Simulation summary

TiVRe2 (Fm-3m) was studied in r2SCAN+rVV10, where its density equals 13.76 g/cm³, its energy above competing phases equals 10 meV/atom, its cohesive energy equals 6.91 eV/atom and its states at Fermi level equals 0.49 per eV per atom. ordered Mg0.5Zn0.5Pd (Fm-3m, #225) was studied in DFT-r2SCAN, where its density equals 8.56 g/cm³, its cohesive energy equals 3.50 eV/atom and its states at Fermi level equals 0.40 per eV per atom. Within r2SCAN+rVV10, ordered LiHf0.5Zr0.5Sb (P-4m2, #115) is found to have a density of 6.23 g/cm³, a cohesive energy of 4.09 eV/atom and a states at Fermi level of 0.652 per eV per atom. Within DFT-r2SCAN, LiGdO2 (R-3m) is found to have a density of 6.57 g/cm³, an energy above competing phases of 75 meV/atom and a cohesive energy of 5.82 eV/atom. Within DFT-r2SCAN, Pt3P2 (Ibam) is found to have a density of 13.85 g/cm³, an energy above competing phases of 123 meV/atom, a cohesive energy of 5.19 eV/atom and a states at Fermi level of 0.22 per eV per atom. D022 niobium trialuminide (I4/mmm, #139) was studied in DFT-r2SCAN, where its density equals 4.58 g/cm³, its energy above competing phases equals -79 meV/atom, its cohesive energy equals 4.78 eV/atom and its states at Fermi level equals 0.13 per eV per atom. In the lab, NbAl3 (tetragonal, I4/mmm) shows a density of 4.46 g/cm³ (theoretical density). Within DFT-r2SCAN, wurtzite-derived BeCN2 is found to have a density of 3.32 g/cm³. LaAcAl2O6 (Fm-3m) was studied in DFT-r2SCAN, where its density equals 7.65 g/cm³, its energy above competing phases equals 7 meV/atom and its cohesive energy equals 6.77 eV/atom. Fe3GaAlB3 (Pmma, #51) was studied in DFT-r2SCAN, where its density equals 6.34 g/cm³, its energy above competing phases equals 35 meV/atom, its cohesive energy equals 5.10 eV/atom and its states at Fermi level equals 0.21 per eV per atom. Within DFT-r2SCAN, Ti3GaC2 MAX phase is found to have a density of 5.26 g/cm³, an energy above competing phases of -9 meV/atom, a cohesive energy of 6.28 eV/atom and a states at Fermi level of 0.28 per eV per atom. Within DFT (LDA), YAl(BO3)2 (R-3, #148) is found to have a density of 4.11 g/cm³. Within DFT-r2SCAN, PtAl3 (Pnma) is found to have a density of 7.04 g/cm³, an energy above competing phases of 35 meV/atom, a cohesive energy of 4.81 eV/atom and a states at Fermi level of 0.25 per eV per atom.